Q: What does hybrid DFT (HSE06) give for a neutral platinum antisite on the copper site in tetragonal CuPtMg₄ (space group I422, no. 97) (supercell size: 48 atoms)?
A: The DOS within ~0.4 eV of EF is 0.333 states/eV per atom.

Q: What does hybrid DFT (HSE06) give for a neutral calcium vacancy (8-fold site) in orthorhombic AlGa₂Ca₅ (space group Fmmm, no. 69) (supercell size: 32 atoms)?
A: The DOS within ~0.4 eV of EF is 0.583 states/eV per atom.

Task: estimate the DFT (PBEsol) result for a substitutional carbon impurity at the nitrogen site in rhombohedral Nb₂ZrN₃ (space group R32, no. 155) (4.17% C-doped).
Answer: DOS within ~0.4 eV of EF 0.341 states/eV per atom

Task: estimate the hybrid DFT (HSE06) result for a substitutional lead impurity at the antimony site in tetragonal La₄SbSe₃ (space group I4/mmm, no. 139) (1/5 substitution).
Answer: DOS within ~0.4 eV of EF 0.420 states/eV per atom

Task: estimate the HISS result for tetragonal CoFeMn₂N₄ (space group I-4, no. 82).
Answer: DOS within ~0.4 eV of EF 0.323 states/eV per atom

Task: estimate the DFT (PBEsol) result for Zn substituting for Cu in BaMgCu2Si2 (space group P-3m1) (25% Zn).
Answer: DOS within ~0.4 eV of EF 0.394 states/eV per atom

Q: What does DFT (r2SCAN) give for a substitutional aluminum impurity at the germanium site (site 2 of 3) in monoclinic PtLaGe₃ (space group P2/m, no. 10) (8.33% Al-doped)?
A: The DOS within ~0.4 eV of EF is 0.330 states/eV per atom.

Task: estimate the DFT (LDA) result for a substitutional cobalt impurity at the platinum site (site 3 of 4) in tetragonal PdPt₉Ti₂ (space group P4/mmm, no. 123) (1/18 substitution).
Answer: DOS within ~0.4 eV of EF 0.817 states/eV per atom, spin polarization near the Fermi level -5.85 % and largest single-site spin moment (m_max) 1.093 Bohr magnetons

Task: estimate the hybrid DFT (HSE06) result for a neutral H interstitial in Cu7Al (space group Fm-3m) (32-atom cell).
Answer: DOS within ~0.4 eV of EF 0.202 states/eV per atom

Q: What does hybrid DFT (HSE06) give for neutral nitrogen in an interstitial position in rhombohedral Al₂Nb₂Ti₃C₃ (space group R-3m, no. 166) (supercell size: 40 atoms)?
A: The DOS within ~0.4 eV of EF is 0.289 states/eV per atom.

Task: estimate the DFT (PBEsol) result for a substitutional arsenic impurity at the nitrogen site in tetragonal AuNi₂MgN (space group P4/mmm, no. 123) (25% As-doped).
Answer: DOS within ~0.4 eV of EF 0.547 states/eV per atom

Task: estimate the DFT (PBEsol) result for Ta substituting for La in LaAu5 (space group P6/mmm) (1 in 6).
Answer: DOS within ~0.4 eV of EF 0.515 states/eV per atom